Computed values

At the rev-vdW-DF2 level, decomposition of surface-bound cyclo[CH(SiH$_{2}$)CHCHCHCH] to surface cyclopentadienyl and surface SiH$_{2}$ on Ti$_{5}$Si$_{3}$(0001) terminated by both Si and Ti (remark: the program warned about an electronic state) shows a d$_{TS}$(Si-C), breaking bond of 2.42 angstrom, a TS imaginary mode frequency with a frozen slab (absolute value) of 168 cm-1, a Q$_{ads}$^TS (Bader, net) of -1.20 e and a zero-point energy correction to the forward activation energy of -0.10 eV.